Computed values

- m-phase ZrO2 (P21/c) with a cerium content of 6.25% of all cations, +3% biaxial strain relative to the polar phase's (001) plane, lowest-energy orientation for this phase, one Zr30Ce2O64 SQS cell: r2SCAN+rVV10 average bond length of Ce 2.259 Å